CsLiCdF6 (P-31c) by DFT-PBEsol -> formation energy per atom -1.9 eV per atom
hafnium zirconium selenide (HfZr5Se6) (#189) by r2SCAN+D3(BJ) -> formation energy per atom -1.2 eV per atom
BaBiCuTe2Se (#36) by MS1 (remark: doubtful: it includes the strain energy of another functional's geometry) -> formation energy per atom -0.8 eV per atom
Fe-Ni-Al compound Fe2NiAl3 (#123) by DFT-PBEsol -> formation energy per atom -0.5 eV per atom
Sc4AsTe4 (C2/m) by rVV10 (remark: doubtful: it includes the strain energy of another functional's geometry) -> formation energy per atom -1.2 eV per atom
Li-Mg-Pt-Bi compound LiMgPtBi (#216) by rMS-RPBEl -> formation energy per atom -0.5 eV per atom
Cs2RbBiF6 (Fm-3m) by hybrid DFT (HSE06) -> formation energy per atom -2.7 eV per atom
V-Fe compound V2Fe (#164) by DFT (r2SCAN) -> formation energy per atom 0.0 eV per atom
platinum palladium selenide (Pt2PdSe6) (#162), ordered P-31m structure with 33% unlike-atom pairs by OFR2 (remark: doubtful: it includes the strain energy of another functional's geometry) -> formation energy per atom -0.4 eV per atom
Cu2HgSiS2Se2 (Fmm2) by PET-OMat-S+D3(BJ) (machine-learned potential) -> formation energy per atom -0.3 eV per atom
Ru-Ni-Co compound RuNi3Co2 (#156) by DFT (r2SCAN) -> formation energy per atom 0.1 eV per atom
ordered GeS0.5Se0.25Te0.25 (#160) by PET-OMat-S (machine-learned potential) -> formation energy per atom -0.2 eV per atom
CoAsS (#14) by DFT (r2SCAN) -> formation energy per atom -0.5 eV per atom
Ba2SrGaO (P4/mmm) by BLYP -> formation energy per atom -1.3 eV per atom
Si6H22N2O6P2 (#14) by MACE-MPA-0+D3(BJ) (machine-learned potential) (remark: doubtful: it relaxed to a cell whose proportions differ from the given one's by over 8%) -> formation energy per atom -0.7 eV per atom
GeSc2HfO6 (#187) by SevenNet-l3i5 (machine-learned potential) -> formation energy per atom -2.7 eV per atom
Ti-Co-Ir-Pt compound TiCoIrPt (#93) by r2SCAN+rVV10 (remark: doubtful: it includes the strain energy of another functional's geometry) -> formation energy per atom -0.4 eV per atom
Ca3ZnTaNbO9 (#156) by DFT-PBEsol -> formation energy per atom -2.8 eV per atom
magnesium cadmium iodide (Mg2CdI6) (#12) by DFT (LDA) (remark: doubtful: it includes the strain energy of another functional's geometry) -> formation energy per atom -1.2 eV per atom
ordered Ni5Al0.5Ga0.5As (#139) by optB86b-vdW (remark: doubtful: it includes the strain energy of another functional's geometry) -> formation energy per atom -0.3 eV per atom
ordered Sn0.5Ge0.5Se0.125S0.125Te0.75 (#2) by LAK (remark: doubtful: it includes the strain energy of another functional's geometry) -> formation energy per atom 0.0 eV per atom
V-Cr compound V3Cr5 (#229) by DFT (LDA) (remark: doubtful: it includes the strain energy of another functional's geometry) -> formation energy per atom -0.1 eV per atom
Pt-In-Pb compound Pt10InPb (#47) by BEEF-vdW -> formation energy per atom -0.1 eV per atom
Mg6S5Se (#21) by DFT (LDA) (remark: doubtful: it includes the strain energy of another functional's geometry) -> formation energy per atom -1.4 eV per atom